Simulation summary

At the HSE level, NaCd2AlS4 (space group #121) shows a calculated band gap of 3.1 eV.

According to HSE, TiAgZnAl (space group Pmmm) (remark: doubtful: it relaxed to a cell whose proportions differ from the given one's by over 8%) has a polycrystalline shear wave velocity of 2.382 km s⁻¹ and a Debye temperature ΘD from the average sound velocity of 316.6 K.

According to PET-OMat-S (machine-learned potential), ordered Cd0.5Zn0.5S0.75Se0.25 (space group #6) has a volume per atom of 24 Å³ per atom.

According to HISS+SOC, CaLaZnSbO6 (space group Cm) has a Debye temperature ΘD from the average sound velocity of 448.0 K.

At the r²SCAN+D3(BJ) level, TaPt2SSe5 (space group P3m1) (+0.8% biaxial strain in the (0001) plane) shows an average DOS within approximately ±0.2 eV of the Fermi level of 0.252 states/eV per atom, a strain-induced change in total energy of 1.503 meV/atom and an average in-plane stress (tensile positive) of 1.366 GPa.

At the LAK level, Li2TlPO4 (space group #121) ([100] axis strained uniaxially by -1.5%) shows a strain-induced change in total energy of 0.029 meV/atom and an axial stress under uniaxial loading (tensile positive) of -0.252 GPa.

At the r²SCAN level, PdB (space group #63) shows a frequency of the lowest Γ-point optical mode (negative values denote imaginary frequencies) of 163.2 1/cm.

According to r²SCAN, ordered Ga0.75Al0.25As (space group #8) has a volume per atom of 23 Å³ per atom.